Computed values

α-cristobalite SiO2(101) with 4.9 single silanols per nm², band of the skeletal bend at C bonded to three C and N (mixed with the skeletal bend at Mo bonded to three N and O; rock of CH3 bonded to C; one mode per cell) at the reacting site after the step O-H* + Mo(NtBu)2(NMe2)2 → O-Mo(NtBu)2(NMe2)* + HNMe2, 1.6 nm² cell by PBEsol (remark: not checked against measurements; the product may have lower forms; rough, from few k-points) => absolute IR intensity A per cell (E ∥ surface, both directions summed) 22 km/mol
amorphous oxide with a metal composition of In:Ga:Zn = 3:1:1, O atom (bonded to 3 In and 1 Zn; 3.26 Å from the defect) at an O vacancy with one H 2.8 Å away (charge -1; as H on metal; the missing O was bonded to 3 In; the metals nearest to the vacant site are In at 1.6 Å, In at 1.8 Å, In at 2.3 Å, In at 3.2 Å and Ga at 3.6 Å) by r²SCAN (remark: such values missed their lab check; a learned potential made the glass; it may ionize in a larger cell; metals trap two of the electrons, and in HSE06 such forms are almost never as stable as charge +1) => NQCC C_Q for ¹⁷O 2.39 MHz, asymmetry parameter η of the electric field gradient tensor 0.14
otherwise H-covered Si(110), band of the twist of SiH2 bonded to Cl and Ge (one mode per cell) at the reacting site after the step SiH2Cl2(g) → SiH2Cl* + Cl* (at two bonded surface atoms (bare Si and bare Ge)), 1.3 nm² cell by rev-vdW-DF2 (remark: not checked against measurements; the product may have lower forms) => IR intensity per cell from the dynamic dipole normal to the surface 1.3 km/mol
NH2-, OH- and NH-terminated amorphous Si2N2O (1.7, 3.4 and 3.4 per nm², respectively), O atom (in C2HF3O2; bonded to C, and to Si of the surface) of reacted CF3COOH (inserted into a surface Si-N bond), θ = 0.85 nm⁻² by HSE06 ΔSCF on r2SCAN+rVV10 geometries (remark: not checked against measurements; one small patch, and a learned potential made the glass; the surface is metastable, as it has a lower form; other products may be lower) => O 1s BE shift (reference: O attached to C in CF3COOH vapor) -1.95 eV
gas-phase conversion of TaH3Cl2 to TaH4Cl via protonolysis by H2 with release of HCl by collision-limit rate theory on ωB97M-V//ωB97X-D3(BJ) (remark: this method missed its lab check on rates; no saddle was found, and the real rate may be far lower) => log10 of the upper-bound bimolecular rate constant in cm³/(molecule·s) at 100 °C (high-pressure limit) -34.5, log10 of the upper-bound bimolecular rate constant in cm³/(molecule·s) at 200 °C (high-pressure limit) -28.8, log10 of the upper-bound bimolecular rate constant in cm³/(molecule·s) at 300 °C (high-pressure limit) -25.1, log10 of the upper-bound bimolecular rate constant in cm³/(molecule·s) at 400 °C (high-pressure limit) -22.5
amorphous indium gallium oxide with an atomic In:Ga ratio of 3:1, In atom (bonded to 5 O; to 6 O without the defect; 3.32 Å from the defect) at interstitial H (charge -1; as a hydroxyl; nearest metals Ga at 2.3 Å, In at 2.6 Å, In at 2.8 Å, Ga at 3.0 Å and In at 3.3 Å) by LAK on r2SCAN geometries (remark: such values missed their lab check, which had only other elements; a learned potential made the glass; the structure isn't a minimum in HSE06; it may ionize in a larger cell; metals trap two of the electrons, and in HSE06 such forms are almost never as stable as charge +1; includes a lasting rearrangement of the glass) => ¹¹⁵In quadrupolar coupling constant C_Q 292 MHz
rutile titanium dioxide, Ir-for-Ti substitution, charge 0, spin 1/2, about C2h symmetry, nucleus: O with 3 Ti at 1.94 to 1.99 Å, 4.08 Å from the atom with the most spin, mean of 4 alike by HSE06 => ¹⁷O hyperfine coupling (A_xx + A_yy + A_zz)/3 -0.65 MHz, uniaxial hyperfine constant b of the oxygen-17 nucleus (A∥ = a + 2b) -0.60 MHz, electric quadrupole interaction constant eQV_zz/h of O-17 1.70 MHz, η_Q 0.87, site spin magnetisation (Voronoi-cell integration) 0.003 electrons, net p-electron spin within the atom's projector augmented-wave sphere 0.002 electrons
amorphous gallium zinc oxide with an atomic Ga:Zn ratio of 1:1, O atom (bonded to 2 Ga and 1 Zn; 3.23 Å from the defect) at an O vacancy holding one H (charge +1; as H on metal; the missing O was bonded to 3 Ga; nearest metals Ga at 1.9 Å, Ga at 2.4 Å, Ga at 2.8 Å, Zn at 2.9 Å and Zn at 3.4 Å) by LAK on r2SCAN geometries (remark: such values missed their lab check; a learned potential made the glass) => NQCC C_Q for ¹⁷O -3.01 MHz
niobium trialuminide (NbAl3) (I4/mmm, tetragonal), Sn-for-Al substitution, most favorable crystallographically distinct site, rich conditions limited only by the pure elements or spontaneous vacancies, no other intermetallics or compounds included by RPBE on r2SCAN geometries (remark: not checked against measurements) => solution energy of Sn under Nb-rich conditions, relative to bulk Sn 0.36 eV, solution energy of Sn under Al-rich conditions, relative to bulk Sn 0.91 eV
amorphous gallium zinc oxide (1:2 Ga:Zn) with one O replaced by N, averaged over 5 sites where the replaced O was coordinated by 1 Ga and 3 Zn by HSE06 (remark: a learned potential made the glass; not checked against measurements, and a related check on crystals missed; a single hole may be bound too weakly) => E_c − ε(0/+) 1.35 eV, E_c − ε(−/0) 1.23 eV, ε(0/+) − E_v 1.34 eV, ε(−/0) − E_v 1.46 eV
ordered Hf0.5Zr0.5O2 (Pc, monoclinic), C–Ta defect pair (C_O–Ta_Hf), polar orthorhombic phase, Hf and Zr in alternate (001) planes, charge 0, spin 1/2, on the O site with 2 Hf and 1 Zr at a mean 2.11 Å, about C1 symmetry, nucleus: O with 1 Hf at 2.05 Å, 1 Ta at 2.11 Å and 1 Zr at 2.19 Å, 2.69 Å from the atom with the most spin by HSE06 (remark: this charge is never the stable one) => net p-electron spin within the atom's projector augmented-wave sphere 0.031 electrons
α-PdCl2(110), reaction Pd* + 2 Cl* + 2 Hhfac(g) → Pd vacancy + Pd(hfac)2(g) + 2 HCl(g) at a top Pd atom (originally bonded to 4 Cl), 1.55 nm² cell by rev-vdW-DF2//r2SCAN+rVV10 (remark: r2SCAN+rVV10 missed its lab check on which materials etch) => overall energy of reaction per atom etched 3.15 eV
amorphous In-Ga-Zn oxide (In:Ga:Zn = 3:2:1), O atom (bonded to 2 In and 2 Zn; 3.49 Å from the defect) at an O vacancy (charge 0; the missing O was bonded to 1 In, 1 Ga and 1 Zn; nearest metals Zn at 1.5 Å, Ga at 1.7 Å, In at 2.5 Å, In at 3.1 Å and Ga at 3.4 Å) by r²SCAN (remark: not checked against measurements; a learned potential made the glass; with the core hole its sign may differ) => O 1s binding energy shift in the initial-state approximation, relative to the O mean in the pristine film 0.38 eV, initial-state chemical shift of the O 1s XPS binding energy from the same atom's defect-free value -0.06 eV
o-hafnium oxide (Pca2_1, orthorhombic), C–Sc defect pair (C_O–Sc_Hf), most stable geometry for each charge state by HSE06 (remark: not checked against measurements) => relaxation volume of the defect with charge +2, electron chemical potential at the VBM 4.8 Å³, V_rel (q = +2, E_F = CBM) 7.6 Å³
Al3Ni2 (P-3m1, trigonal), D5_13, shear on the (0001) plane in the [-12-10] direction, remaining stresses relaxed to zero by PBEsol (remark: not checked against measurements; the indices depend on the axes' setting, which may be turned 180° about c from the usual one) => critical engineering shear strain at the stress peak 18.6 %
reaction Al(CH3)2Cl* → Al(CH3)Cl* + CH3* on Al-terminated Al3Ta(110) precovered with 8.6 CH3O per nm², slab area 1.4 × 10⁻¹⁴ cm² per cell by r2SCAN+rVV10//rev-vdW-DF2 (remark: the same calculation in rev-vdW-DF2 missed its lab check on clean surfaces' barriers; an adsorbed state may be short-lived; the layer has a lower arrangement that the search missed; the surface itself rearranges; the layer rearranges into a higher form than its reference, and a lower one may exist) => E_TS − E_IS, with the adsorbed reactant as initial state 1.78 eV
AlN(10-10) slab with a single H adsorbed on every top-layer N and a single OH on every top-layer Al, band of the Al-O stretch of OH bonded to Al and Mo (one mode per cell) at the reacting site after the step O-H* + MoO2Cl2 → O-MoO2Cl* + HCl, computational cell 0.9 nm² in area by rev-vdW-DF2 (remark: the product may have lower forms) => bond length averaged over the stretching bonds 1.765 angstrom
oxygen vacancy with incorporated nitrogen near the interface between amorphous HfO2 and the amorphous SiO2 beneath it, 2.7 Å into the a-HfO2 from interface 1 by HSE06 (remark: one site in one model; the defect moves or rebonds away from this site; includes a wider rearrangement of the stack; this method missed its lab check) => (+4/+3) charge transition level above the VBM of amorphous HfO2 1.37 eV
bare Ir(111) slab, C atom (in a molecule with no bond to the surface; bonded to H, N and 2 C; one of 2 alike) of intact adsorbed SiH3(NiPr2), θ = 0.98 nm⁻² by r2SCAN ΔSCF on r2SCAN+rVV10 geometries (remark: its lab check passed, but had no case like this; at best metastable, as a reacted form is lower) => C 1s BE (vs. E_F, one-point calibration to experiment) 284.61 eV
clean GaP(110) slab, etch step *PH + HBr(g) → Br (on 1 Ga) + *PH-H (HBr splitting its H-Br bond; once the site has reacted with 1 HBr), periodic surface cell, 1.25 nm² in area by ωB97M-V//r2SCAN+rVV10 (remark: not checked against measurements) => ΔE from the separated reactants to the product -0.74 eV
alpha-AlF3 (01-12), 6-fold coordinated site, ligand transfer F* + TiCl4 → Cl* + TiFCl3, which hands Cl to a top Al atom (originally bonded to 6 F; already with 1 Cl in place of as many F), periodic surface cell, 1.92 nm² in area by RPBE//r2SCAN+rVV10 (remark: not checked against measurements; the ligand ends on another atom) => reaction energy ΔE = E(separated products) − E(separated reactants) 0.16 eV
adsorbate-free Rh(111) surface, ordered monolayer of the phosphonic acid C4H11O3P (R-PO(OH)2 → RPO3H* + ½ H2, R = butyl), 4.6 molecules/nm², 2 per cell by optB88-vdW on rev-vdW-DF2 geometries (remark: this kind of calculation missed its lab check; such changes were mostly too negative; noisy by about 0.05 eV) => work function shift relative to the uncoated surface -1.51 eV
single magnesium adatom at the B-type step edge, with its triangular microfacet, on palladium (111) by transition-state theory on RPBE with PBEsol's prefactor (remark: the same calculation in r2SCAN+rVV10 missed its lab check on barriers; the slab's magnetism may be an artefact; the prefactor is assumed, and may be tenfold off) => rate constant k(25 °C) per path for descent of the step by the exchange mechanism 2.2e+08 s⁻¹, rate constant k(100 °C) per path for descent of the step by the exchange mechanism 1.5e+09 s⁻¹, rate constant k(250 °C) per path for descent of the step by the exchange mechanism 1.3e+10 s⁻¹, rate constant k(400 °C) per path for descent of the step by the exchange mechanism 4.4e+10 s⁻¹
the reaction NiCp(NO)* → Ni(NO)* + (Cp)* on Ni-terminated δ-Ni2Si(100) (axes b < a < c) precovered with 5.7 CH3 per nm², 1.05 nm² cell by RPBE//rev-vdW-DF2 (remark: the layer rearranges into a higher form than its reference, and a lower one may exist) => transition-state energy relative to the gas-phase reactant 1.93 eV